First-principles data

formula	space group	case	functional	remark	result	measured
CaF2(111) covered by HgF2(111)	-	-	r²SCAN+rVV10 with HSE06 band edges	-	valence-band edge of the film above that of the substrate 1.12 eV; conduction-band edge of the film above that of the substrate -5.89 eV	-
Fm-3m Ag(111) on F-43m GaSb(111)A	-	-	r²SCAN+rVV10	this method failed a lab check: work of separation	work per unit area to separate the interface into two free surfaces 1.17 J/m²	-
P-3m1 ZrS2(0001) on R-3m KLaO2(0001)	-	-	r²SCAN+rVV10 with HSE06 band edges	-	valence-band edge of the film above that of the substrate -0.807 eV; conduction-band edge of the film above that of the substrate -4.27 eV	-
CdS1−xTex (x = 0.125)/CdS1−xSex (x = 0.4375), strained to InP (001)	-	-	HSE06 + spin-orbit coupling	-	conduction-band edge of the second layer above that of the first layer -0.0576 eV; valence-band edge of the first layer above that of the second layer 0.128 eV; calculated band gap Eg of the first layer 1.63 eV; calculated band gap Eg of the second layer 1.70 eV	-
ZrSi/AlSb(001) stack	-	-	DFT-r2SCAN	-	specific interface energy γi 1.09 J/m²	-
Bi2S3(100) covered by AlGaAs2(100) [zincblende (110)]	-	-	r²SCAN+rVV10 with HSE06 band edges	-	valence-band edge of the film above that of the substrate 1.46 eV; conduction-band edge of the film above that of the substrate 1.58 eV	-
vertical Cu2WS4/In2Se3-tet heterostructure of monolayers	-	-	HSE06 with r²SCAN's spin-orbit shift	-	calculated band gap Eg of the bottom layer 1.50 eV; calculated band gap Eg of the top layer 2.48 eV	-
BeSe	P63/mmc	-	DFT-HSE06	-	calculated smallest direct band-gap energy Eg,dir 3.27 eV; calculated fundamental gap including spin–orbit effects 1.04 eV	BeSe (F-43m): band gap 4.0 eV; BeSe (zincblende, F-43m): smallest direct gap 5.5 eV (direct gap at zone centre)
hexagonal BN(0001) covered by As2O5(101)	-	-	r²SCAN+rVV10 with HSE06 band edges	-	valence-band edge of the film above that of the substrate -2.36 eV; conduction-band edge of the film above that of the substrate -4.09 eV	-
CaCd2	Imma	(0 1 1) surface	DFT-r2SCAN	-	γ_surf 0.62 J/m²	-
vertical ZrNCl/SnSe heterostructure of monolayers	-	-	r²SCAN+rVV10 with HSE06 band edges	unreliable, as it has next to no gap	conduction-band edge of the top layer above that of the bottom layer -1.01 eV	-
Ba2SrO3	P-3m1	-	DFT-r2SCAN	-	G-modulus 43 GPa; tensile modulus 108 GPa	-